Relaxed structures from a DFT study of interstitial O in Zn4SeS3 (P-43m)

They can include metastable forms and reference structures, such as a clean host or a free molecule. Learned potentials proposed many of the starting structures, and made any amorphous part.

A periodic cell (OS18Se6Zn24, charge +4), relaxed in HSE06 with forces of up to 0.11 eV/Å left:
49
Lattice="-5.4591 -5.4591 5.4591 -5.4591 5.4591 5.4591 -5.4591 0 -10.9182" pbc="T T T"
Zn -6.776 1.305 -6.962
S -8.017 -2.462 -5.621
Se -5.283 0.07 -5.551
S -8.163 2.568 -5.517
Zn -9.49 -2.967 -4.064
Zn -6.71 -1.224 -4.067
Zn -9.495 1.268 -4.08
O -8.271 -4.453 -2.865
S -5.387 -2.614 -2.767
S -8.162 -0.011 -2.719
S -2.61 -0.012 -2.666
S -10.93 2.566 -2.742
S -5.37 2.617 -2.708
S -11.047 -2.451 -2.597
Zn -4.011 -1.342 -1.363
Zn -12.402 1.297 -1.384
Zn -6.835 1.355 -1.4
Zn -6.721 -3.723 -1.295
Zn -9.509 -1.23 -1.267
Zn -9.83 3.587 -1.045
S -8.207 -2.638 0.041
Se -5.442 -0.004 -0.007
S -8.13 2.647 0.049
Se -11.006 0.086 0.145
Se -15.711 0.075 0.633
Zn -11.909 -1.891 1.048
Zn -4.087 1.428 1.313
Zn -9.354 -4.106 1.435
Zn -6.829 -1.337 1.413
Zn -6.831 4.087 1.377
Zn -9.461 1.396 1.524
S -14.221 -0.288 2.038
S -2.64 0.054 2.57
S -5.398 -2.697 2.703
S -5.47 2.721 2.701
S -8.16 -0.012 2.759
Zn -7.072 -3.715 3.823
Zn -3.833 3.777 3.82
Zn -4.039 -1.261 3.928
Zn -9.531 -1.357 4.027
Zn -6.843 1.392 4.039
Se -11.026 0.006 5.329
Se -5.449 -0.002 5.407
S -8.192 2.683 5.425
S -8.197 -2.661 5.473
Zn -9.636 1.375 6.744
Zn -6.938 -1.246 6.82
Zn -7.067 3.751 7.048
S -8.326 0.056 8.189

A periodic cell (OS18Se6Zn24, charge +3, net moment 1 μB), relaxed in HSE06:
49
Lattice="-5.4591 -5.4591 5.4591 -5.4591 5.4591 5.4591 -5.4591 0 -10.9182" pbc="T T T"
Zn -6.772 1.311 -6.98
Zn -9.35 3.913 -6.951
S -8.058 -2.497 -5.597
Se -5.314 0.057 -5.538
S -8.142 2.554 -5.53
Zn -9.536 -3.211 -4.115
Zn -6.746 -1.249 -4.077
Zn -9.492 1.289 -4.075
Zn -12.382 3.894 -3.927
O -8.275 -4.536 -2.851
S -5.398 -2.618 -2.761
S -8.15 0.007 -2.719
S -2.636 0.002 -2.687
S -10.95 2.546 -2.721
S -5.379 2.656 -2.711
S -11.018 -2.49 -2.641
Zn -6.781 -3.782 -1.36
Zn -4.021 -1.343 -1.361
Zn -12.425 1.3 -1.375
Zn -6.83 1.374 -1.397
Zn -9.512 -1.246 -1.312
Zn -9.801 3.632 -1.099
S -8.199 -2.641 0.022
Se -5.431 0.023 0.005
S -8.124 2.679 0.049
Se -10.974 0.073 0.103
Se -15.726 -0.104 0.614
Zn -11.971 -1.82 1.078
Zn -9.389 -4.085 1.41
Zn -6.832 -1.331 1.397
Zn -4.081 1.451 1.359
Zn -6.809 4.105 1.381
Zn -9.475 1.406 1.494
S -14.192 -0.447 2.14
S -2.674 0.046 2.605
S -5.411 -2.696 2.703
S -8.157 0.013 2.75
S -5.444 2.777 2.736
Zn -7.077 -3.727 3.822
Zn -9.522 -1.339 4.033
Zn -4.047 -1.266 3.952
Zn -6.837 1.429 4.038
Se -11.004 0.037 5.339
Se -5.453 0.018 5.409
S -8.148 2.746 5.44
S -8.194 -2.661 5.472
Zn -9.588 1.415 6.745
Zn -6.916 -1.251 6.823
S -8.304 0.048 8.166

A periodic cell (OS18Se6Zn24, charge +2), relaxed in DD-RSH-CAM with forces of up to 0.20 eV/Å left:
49
Lattice="-5.4591 -5.4591 5.4591 -5.4591 5.4591 5.4591 -5.4591 0 -10.9182" pbc="T T T"
Zn -6.769 1.32 -6.983
Zn -9.383 3.957 -6.863
S -8.074 -2.507 -5.585
Se -5.326 0.047 -5.544
S -8.141 2.52 -5.542
Zn -6.736 -1.271 -4.086
Zn -9.501 1.277 -4.085
Zn -9.466 -3.34 -4.043
Zn -12.284 3.939 -3.955
O -8.245 -4.524 -2.822
S -5.392 -2.625 -2.751
S -11.01 -2.5 -2.657
S -8.153 -0.018 -2.723
S -2.654 0.007 -2.702
S -10.961 2.506 -2.716
S -5.414 2.682 -2.728
Zn -6.862 -3.838 -1.443
Zn -4.025 -1.341 -1.358
Zn -12.434 1.307 -1.371
Zn -6.838 1.383 -1.405
Zn -9.525 -1.265 -1.305
Zn -9.69 3.768 -1.284
S -8.192 -2.647 0.025
Se -5.431 0.044 0.013
S -8.135 2.709 0.018
Se -10.98 0.068 0.091
Se -15.657 -0.214 0.687
Zn -12.159 -1.681 1.185
Zn -9.435 -4.061 1.394
Zn -6.833 -1.331 1.393
Zn -9.487 1.429 1.45
Zn -4.076 1.464 1.391
Zn -6.811 4.108 1.361
S -14.085 -0.529 2.254
S -2.671 0.031 2.599
S -5.409 -2.701 2.702
S -8.166 0.025 2.738
S -5.446 2.807 2.745
Zn -7.067 -3.749 3.832
Zn -9.542 -1.339 4.021
Zn -4.033 -1.278 3.953
Zn -6.845 1.442 4.028
Se -11.005 0.068 5.328
Se -5.47 0.001 5.392
S -8.131 2.774 5.445
S -8.204 -2.66 5.465
Zn -9.561 1.427 6.742
Zn -6.919 -1.264 6.832
S -8.315 0.033 8.165

A periodic cell (OS18Se6Zn24, charge +1, net moment 1 μB), relaxed in DD-RSH-CAM with forces of up to 0.17 eV/Å left:
49
Lattice="-5.4591 -5.4591 5.4591 -5.4591 5.4591 5.4591 -5.4591 0 -10.9182" pbc="T T T"
Zn -6.845 1.383 -6.947
S -8.119 -2.603 -5.53
Se -5.394 0.086 -5.493
S -8.194 2.668 -5.54
Zn -9.56 -3.691 -4.132
Zn -6.805 -1.303 -4.092
Zn -9.511 1.368 -4.09
Zn -12.293 4.072 -4.079
S -5.378 -2.606 -2.778
S -10.966 2.652 -2.766
O -8.149 -4.506 -2.73
S -10.957 -2.592 -2.698
S -8.173 0.016 -2.746
S -2.626 0.029 -2.693
S -5.393 2.682 -2.73
Zn -12.406 1.37 -1.45
Zn -6.771 -3.748 -1.356
Zn -9.514 -1.306 -1.377
Zn -3.994 -1.327 -1.386
Zn -6.837 1.386 -1.409
Zn -9.734 3.82 -1.216
S -8.199 -2.621 0.042
Se -5.439 0.028 0.003
Se -10.944 0.085 0.004
S -8.151 2.7 0.025
Se -16.242 0.048 0.113
Zn -12.093 -1.639 1.16
Zn -9.4 -4.071 1.427
Zn -6.823 -1.343 1.438
Zn -9.49 1.404 1.442
Zn -4.051 1.449 1.382
Zn -6.832 4.1 1.379
S -13.742 -0.575 2.601
S -5.438 -2.73 2.712
S -8.17 0.029 2.749
S -2.71 0.019 2.664
S -5.449 2.774 2.711
Zn -9.499 -1.378 4.041
Zn -4.052 -1.347 3.982
Zn -6.832 1.444 4.047
Zn -6.768 -4.041 4.121
Se -10.989 0.044 5.337
S -8.178 -2.708 5.438
Se -5.447 0.007 5.421
S -8.162 2.756 5.441
Zn -6.894 -1.334 6.817
Zn -9.556 1.421 6.775
S -8.258 0.014 8.131
Zn -9.517 -1.376 9.511

A periodic cell (OS18Se6Zn24), relaxed in DD-RSH-CAM:
49
Lattice="-5.4591 -5.4591 5.4591 -5.4591 5.4591 5.4591 -5.4591 0 -10.9182" pbc="T T T"
Zn -6.83 1.383 -6.931
S -8.133 -2.616 -5.529
Se -5.384 0.043 -5.515
S -8.169 2.664 -5.523
Se -10.846 -5.362 -5.409
Zn -9.508 -3.774 -4.074
Zn -6.797 -1.327 -4.098
Zn -9.505 1.383 -4.087
Zn -12.239 4.078 -4.071
S -5.376 -2.615 -2.755
O -8.16 -4.419 -2.722
S -10.963 -2.603 -2.711
S -8.166 0.009 -2.745
S -2.642 0.023 -2.729
S -10.945 2.647 -2.741
S -5.373 2.656 -2.732
Zn -6.841 -3.82 -1.419
Zn -14.967 -1.367 -1.353
Zn -9.522 -1.324 -1.378
Zn -3.987 -1.332 -1.39
Zn -12.385 1.373 -1.428
Zn -6.83 1.39 -1.409
Zn -9.574 3.882 -1.295
S -8.186 -2.619 0.042
Se -5.421 0.028 0.008
Se -10.947 0.053 0.022
S -8.14 2.664 0.053
Zn -12.172 -1.567 1.305
Zn -9.421 -4.076 1.382
Zn -6.831 -1.332 1.428
Zn -9.512 1.395 1.444
Zn -4.035 1.45 1.393
Zn -6.821 4.079 1.374
S -13.882 -0.542 2.458
S -5.442 -2.709 2.7
S -2.698 0.012 2.666
S -5.429 2.777 2.729
S -8.173 0.028 2.763
Zn -9.522 -1.382 4.042
Zn -4.043 -1.351 3.991
Zn -6.808 -4.026 4.076
Zn -6.832 1.449 4.051
Se -10.994 0.051 5.343
S -8.184 -2.692 5.437
Se -5.449 0.007 5.422
S -8.151 2.765 5.455
Zn -6.892 -1.333 6.831
Zn -9.557 1.422 6.778
S -8.259 0.019 8.147

A periodic cell (OS18Se6Zn24, charge -2), relaxed in DD-RSH-CAM:
49
Lattice="-5.4591 -5.4591 5.4591 -5.4591 5.4591 5.4591 -5.4591 0 -10.9182" pbc="T T T"
Zn -6.861 1.301 -6.835
S -8.13 -2.788 -5.694
Se -10.874 -0.047 -5.478
S -8.187 2.718 -5.533
Se -10.8 -5.386 -5.395
Se -5.524 -0.124 -5.389
Zn -9.502 1.447 -4.101
Zn -12.239 4.1 -4.08
Zn -4.072 1.283 -4.039
Zn -9.279 -3.887 -3.881
Zn -7.013 -1.628 -3.888
S -11.105 -2.787 -2.756
O -8.159 -2.742 -2.759
S -8.159 0.182 -2.76
S -10.912 2.713 -2.761
S -2.651 -0.028 -2.696
Zn -7.041 -3.892 -1.637
Zn -9.3 -1.628 -1.627
Zn -12.248 1.287 -1.478
Zn -3.967 -1.444 -1.4
Zn -6.818 1.446 -1.416
Zn -9.532 4.003 -1.362
Se -10.799 -0.125 -0.133
Se -5.444 -0.042 -0.035
S -8.132 2.711 0.02
S -8.186 -2.795 0.178
Zn -12.242 -1.456 1.308
Zn -9.461 1.296 1.321
Zn -6.805 4.1 1.349
Zn -6.839 -1.437 1.414
Zn -4.057 1.395 1.351
S -10.863 -2.75 2.707
S -5.432 -2.767 2.7
S -13.622 -0.249 2.697
S -8.116 -0.012 2.74
S -2.742 -0.014 2.667
S -10.671 2.669 2.702
S -5.433 2.741 2.699
Zn -9.541 -1.356 4.024
Zn -4.025 -1.439 3.987
Zn -6.787 -4.087 4.084
Zn -6.8 1.395 4.056
Se -10.976 0.078 5.342
S -8.219 -2.741 5.378
S -8.105 2.717 5.481
Zn -6.894 -1.447 6.801
Zn -9.531 1.372 6.782
S -8.209 -0.034 8.101
Zn -9.519 -1.364 9.513

A periodic cell (OS18Se6Zn24, charge -1, net moment 1 μB), relaxed in DD-RSH-CAM with forces of up to 0.11 eV/Å left:
49
Lattice="-5.4591 -5.4591 5.4591 -5.4591 5.4591 5.4591 -5.4591 0 -10.9182" pbc="T T T"
Zn -6.887 1.319 -6.829
S -8.125 -2.78 -5.689
Se -10.886 -0.064 -5.49
S -8.183 2.712 -5.464
Se -5.497 -0.083 -5.419
Zn -9.49 1.355 -4.088
Zn -12.229 4.071 -4.067
Zn -9.404 -3.866 -4.008
Zn -6.888 -1.649 -4.008
Zn -4.08 1.301 -4.017
S -11.102 -2.777 -2.752
O -8.16 -2.733 -2.757
S -8.161 -0.035 -2.76
S -10.843 2.709 -2.757
S -5.471 2.703 -2.755
S -2.657 -0.036 -2.718
Zn -6.912 -3.875 -1.504
Zn -9.425 -1.65 -1.502
Zn -12.235 1.306 -1.499
Zn -14.967 -1.395 -1.396
Zn -3.951 -1.432 -1.386
Zn -6.829 1.35 -1.427
Zn -9.498 4.073 -1.393
Se -10.824 -0.084 -0.101
Se -5.43 -0.057 -0.018
Se -16.289 0.044 0.036
S -8.133 2.707 -0.047
S -8.186 -2.788 0.176
Zn -12.274 -1.387 1.34
Zn -9.434 1.314 1.316
Zn -6.812 4.068 1.342
Zn -6.831 -1.424 1.431
Zn -4.049 1.394 1.356
S -5.432 -2.768 2.701
S -13.62 -0.029 2.699
S -8.131 -0.013 2.742
S -2.727 -0.018 2.667
S -10.674 2.678 2.703
S -5.432 2.73 2.701
Zn -9.549 -1.386 4.013
Zn -4.031 -1.427 3.975
Zn -6.802 -4.088 4.065
Zn -6.806 1.393 4.055
S -8.217 -2.748 5.374
Se -10.942 0.049 5.375
S -8.106 2.711 5.487
Zn -6.91 -1.437 6.792
Zn -9.512 1.371 6.806
S -8.198 -0.04 8.127

A periodic cell (OS18Se6Zn24, charge +4), relaxed in DD-RSH-CAM with forces of up to 0.29 eV/Å left:
49
Lattice="-5.4591 -5.4591 5.4591 -5.4591 5.4591 5.4591 -5.4591 0 -10.9182" pbc="T T T"
Zn -6.784 1.31 -6.962
S -7.992 -2.446 -5.631
Se -5.237 0.088 -5.589
S -8.174 2.557 -5.508
Zn -6.663 -1.202 -4.098
Zn -9.496 1.241 -4.085
Zn -9.418 -2.873 -3.989
O -8.274 -4.388 -2.87
S -5.382 -2.609 -2.778
S -10.922 2.547 -2.756
S -8.167 -0.053 -2.722
S -5.376 2.589 -2.702
S -11.06 -2.428 -2.572
S -2.591 -0.025 -2.649
Zn -6.784 -3.743 -1.366
Zn -4.004 -1.358 -1.356
Zn -12.41 1.299 -1.398
Zn -6.838 1.32 -1.398
Zn -9.538 -1.21 -1.217
Zn -9.81 3.587 -1.081
S -8.215 -2.642 0.041
Se -5.442 -0.026 -0.001
S -8.129 2.628 0.039
Se -11.054 0.1 0.187
Se -15.697 0.139 0.655
Zn -11.934 -1.899 1.074
Zn -4.099 1.425 1.317
Zn -6.818 -1.364 1.418
Zn -6.831 4.077 1.364
Zn -9.338 -4.119 1.451
Zn -9.45 1.388 1.526
S -14.221 -0.214 2.04
S -2.623 0.056 2.546
S -5.387 -2.714 2.712
S -5.478 2.72 2.706
S -8.163 -0.039 2.755
Zn -7.056 -3.727 3.855
Zn -4.021 -1.258 3.911
Zn -3.862 3.795 3.858
Zn -9.549 -1.371 4.03
Zn -6.843 1.371 4.031
Se -11.064 0.008 5.292
Se -5.449 -0.025 5.397
S -8.186 2.664 5.422
S -8.205 -2.659 5.484
Zn -9.657 1.362 6.718
Zn -6.95 -1.236 6.83
Zn -7.029 3.76 7.015
S -8.353 0.06 8.191

A periodic cell (OS18Se6Zn24, charge +3, net moment 1 μB), relaxed in DD-RSH-CAM with forces of up to 0.16 eV/Å left:
49
Lattice="-5.4591 -5.4591 5.4591 -5.4591 5.4591 5.4591 -5.4591 0 -10.9182" pbc="T T T"
Zn -6.779 1.322 -6.979
Zn -9.368 3.936 -6.927
S -8.044 -2.487 -5.6
Se -5.296 0.074 -5.552
S -8.15 2.561 -5.52
Zn -9.519 -3.184 -4.097
Zn -6.727 -1.234 -4.088
Zn -9.491 1.278 -4.077
Zn -12.359 3.909 -3.95
O -8.297 -4.533 -2.872
S -5.404 -2.621 -2.765
S -8.15 -0.005 -2.717
S -2.624 -0.009 -2.672
S -10.942 2.548 -2.732
S -5.373 2.64 -2.702
S -11.021 -2.476 -2.627
Zn -6.827 -3.803 -1.409
Zn -4.024 -1.354 -1.358
Zn -12.431 1.309 -1.389
Zn -6.828 1.359 -1.391
Zn -9.521 -1.232 -1.289
Zn -9.795 3.628 -1.102
S -8.201 -2.646 0.018
Se -5.426 0.016 0.016
Se -10.993 0.092 0.117
S -8.118 2.67 0.051
Se -15.732 -0.085 0.608
Zn -11.966 -1.826 1.088
Zn -9.372 -4.093 1.422
Zn -6.826 -1.349 1.399
Zn -4.083 1.455 1.368
Zn -6.804 4.102 1.377
Zn -9.468 1.403 1.503
S -14.207 -0.431 2.124
S -2.667 0.048 2.597
S -5.403 -2.707 2.709
S -5.445 2.781 2.742
S -8.153 -0.001 2.751
Zn -7.059 -3.742 3.847
Zn -4.037 -1.267 3.942
Zn -9.523 -1.347 4.04
Zn -6.836 1.422 4.035
Se -11.026 0.041 5.314
Se -5.453 0.005 5.404
S -8.146 2.741 5.44
S -8.191 -2.662 5.481
Zn -9.6 1.41 6.727
Zn -6.921 -1.244 6.831
S -8.319 0.053 8.162
